First-principles data

Formula; Space group; Method; Remark; Result
RbCrCl₃; P4/mbm; r2SCAN+U+rVV10; -; "max. atomic moment 3.47 Bohr magnetons; net magnetization 0.38 T; energy change from FM to the most stable non-FM ordering 7.8 meV per magnetic atom"
Ni₅V₂O₁₀F₂; P1; r2SCAN+rVV10; -; "max. atomic moment 1.63 Bohr magnetons; net magnetization 0.00 T; energy change from FM to the most stable non-FM ordering -16.7 meV per magnetic atom"
LiFe6Sn2Ge4; P6/mmm; r2SCAN; -; "max. atomic moment 2.57 Bohr magnetons; net magnetization 0.00 T; magnitude of the spin polarisation of the Fermi-level density of states 0.0 %; energy change from FM to the most stable non-FM ordering -42 meV per magnetic atom"
Ac6NiMn5O18; P-3; r2SCAN+U; -; "max. atomic moment 3.77 Bohr magnetons; net magnetization 0.65 T; energy change from FM to the most stable non-FM ordering 17 meV per magnetic atom"
Ce₃Ta₂N₆; I4/mmm; r2SCAN; the magnetic order is undecided; "max. atomic moment 0.91 Bohr magnetons; net magnetization 0.22 T; magnitude of the spin polarisation of the Fermi-level density of states 59 %; energy change from FM to the most stable non-FM ordering 2 meV per magnetic atom"
Ca₈N₅; F4̄3m; r2SCAN; -; "max. atomic moment 0.15 Bohr magnetons; net magnetization 0.04 T; energy change from FM to the most stable non-FM ordering 243 meV per magnetic atom"
Al3VO6; P-1; r2SCAN+U; -; "max. atomic moment 1.51 Bohr magnetons; net magnetization 0.00 T; energy change from FM to the most stable non-FM ordering -1.7 meV per magnetic atom"
LiFeF6; P42nm; r2SCAN+U; the magnetic order is undecided; "max. atomic moment 2.50 Bohr magnetons; net magnetization 0.38 T; energy change from FM to the most stable non-FM ordering 0.0 meV per magnetic atom"
Li2ZrV2O5; C2/m; r2SCAN; -; "max. atomic moment 1.98 Bohr magnetons; net magnetization 0.00 T; energy change from FM to the most stable non-FM ordering -315.9 meV per magnetic atom"
RbMnZrF₇; Cmcm; PBE; -; "max. atomic moment 4.24 Bohr magnetons; net magnetization 0.00 T; energy change from FM to the most stable non-FM ordering -1 meV per magnetic atom"
CrTiF6; P4/mmm; r2SCAN+U; the magnetic order is undecided; "max. atomic moment 2.54 Bohr magnetons; net magnetization 0.40 T; magnitude of the spin polarisation of the Fermi-level density of states 100 %; energy change from FM to the most stable non-FM ordering 1 meV per magnetic atom"
MgFeO3; R3; r2SCAN; -; "max. atomic moment 3.57 Bohr magnetons; net magnetization 0.00 T; energy change from FM to the most stable non-FM ordering -59 meV per magnetic atom"